Computed values

According to vdW-DF, orthorhombic nickel germanide (under biaxial strain of +1.5% in the (001) plane) has a calculated energy gap of 0.0 eV.
At the PBEsol+D3 level, K2CdF2Br2 (space group P4/mmm, #123) shows a calculated energy gap of 2.9 eV.
At the HSE03 level, ZnCr2O4 (space group Fd-3m) (spins alternating (001) planes) shows a calculated energy gap of 4.0 eV.
At the r2SCAN level, antiperovskite Ti3TlN shows a calculated energy gap of 0.0 eV.
At the PBE level, Y2SrTiO6 (space group R32) (at 2 GPa) shows a calculated energy gap of 2.2 eV.
According to GW (G0W0 from PBE), antifluorite rubidium telluride (space group Fm-3m, #225) has a calculated energy gap of 3.4 eV. As measured, Rb2Te (phase not stated) has a band gap of 3.3 eV.
At the HSE06 level, Pb5SnSe6 (space group P2/m) (+0.8% biaxial strain in the (010) plane) shows a calculated energy gap of 0.4 eV.
According to HSE06+D3(BJ), BeZnS2 (space group R3m) has a calculated energy gap of 3.8 eV.
At the PBE level, Ta3VO10 (space group Pm) (+0.8% biaxial strain in the (001) plane) shows a calculated energy gap of 1.4 eV.
According to PBE0@PBE, GeBiSb3Te7 (space group P3m1) (+1.5% biaxial strain in the (0001) plane) (remark: doubtful: the step to a band edge, which was taken from another method's bands, may not hold here) has a calculated energy gap of 0.7 eV.
According to LDA, Zn2SiGeN4 (space group Pc) has a calculated energy gap of 2.8 eV.
At the rVV10 level, SnReS3Se (space group P3m1, #156) (under 1.5 GPa) shows a calculated energy gap of 0.0 eV.
At the HSE06 level, WMoSe3Te (space group P3m1, #156) (uniaxial strain ∥ [0001]: -2.4%, transverse dimensions constant) shows a calculated energy gap of 0.9 eV.
According to AM05, MgReSbBi (space group I4/mmm, #139) (under 3 GPa) has a calculated energy gap of 0.0 eV.
At the PBEsol level, Ge5C (space group I-4m2, #119) shows a calculated energy gap of 0.0 eV.
At the r2SCAN+D3(BJ) level, Li3Ge (space group Fm-3m, #225) (at the lattice parameters of Li3Pb) shows a calculated energy gap of 0.0 eV.